Simulation summary

We ran r²SCAN+rVV10 on CuInSn2SiN4 (P2_1/c) and found that its calculated band gap is 1.1 eV.
When AlF3 (I4_132) is calculated with DD-r²SCANH, the calculated band gap is 15.8 eV. In experiments on AlF3 (R-3c), the band gap is 11.0 eV (approximate value).